- OH-terminated amorphous HfO₂ (6.7 OH nm⁻²), reaction Si(nPr)Cl3 → Si(nPr)Cl2* + Cl* (Si(nPr)Cl3 = trichloro(propyl)silane), in-plane cell area 1.19 nm², pressure of the gas 10 Pa: transition-state theory on optB88-vdW//r2SCAN+rVV10 (remark: r2SCAN+rVV10 missed its lab check on sticking probabilities; a lower path may exist; includes a rearrangement of the surface; one patch of a glass that a learned potential made; other bonds change too; the product can fall back, so it assumes a further step that takes 1 s; with estimated vibrations) log10 of the net turnover frequency in s⁻¹ at 150 °C, neglecting competing reactions 3.1, log10 of the net turnover frequency in s⁻¹ at 250 °C, neglecting competing reactions 0.6, log10 of the net turnover frequency in s⁻¹ at 350 °C, neglecting competing reactions -1.9, log10 of the net turnover frequency in s⁻¹ at 450 °C, neglecting competing reactions -3.7
- clean (110) facet of W, reaction Mo(NMe2)4 → Mo(NMe2)3* + NMe2* (Mo(NMe2)4 = tetrakis(dimethylamido)molybdenum) at a full inhibitor layer of butanethiol (bound by BuSH → C4H9S* + ½ H2; 6.1 per nm²), less one molecule per cell,, in-plane cell area 1.48 nm², pressure of the gas 10 Pa: transition-state theory on r2SCAN+rVV10 (remark: not checked against measurements; from a constrained structure, not a true saddle; its electronic state is in doubt; the reference layer relaxed to a lower form; with estimated vibrations) base-10 logarithm of the Arrhenius A factor for reaction from the adsorbed precursor state in s⁻¹ at 250 °C 8.6, log10 of the surface reaction rate constant relative to the adsorbed state, k in s⁻¹, T = 250 °C -58.7
- amorphous Al2O3 with 7.2 OH per nm², carrying the product of O-H* + Ru(EtCp)(dmpd) → O-Ru(EtCp)* + Hdmpd, H2 adsorbed, 1.11 nm² cell, gas at 10 Pa: transition-state theory on ωB97M-V//r2SCAN+rVV10 (remark: not checked against measurements; a bond of the adsorbed molecule is much longer than in the gas; one patch of a glass that a learned potential made; the slab has a lower form) log10 θ_eq of the intact molecule at 250 °C, neglecting reactions -9.4
- pristine Cu(111) compared to a-SiO₂ with a surface OH density of 4.1 per nm², initial uptake of triisobutylaluminium with no inhibitor, P_prec = 10 Pa: transition-state theory on r2SCAN+rVV10 (no better than guessing on published processes) (remark: this method missed its lab check on sticking probabilities; first steps on ideal surfaces, not a film's selectivity; one patch of a glass that a learned potential made; the slab has a lower form; this approach missed its lab check on selectivity; uptake on Cu(111) may be too high) lg of the substrate-to-substrate uptake rate ratio, Cu(111) divided by SiO₂, T = 150 °C 0.0, lg of the substrate-to-substrate uptake rate ratio, Cu(111) divided by SiO₂, T = 250 °C 0.0, lg of the substrate-to-substrate uptake rate ratio, Cu(111) divided by SiO₂, T = 350 °C 0.0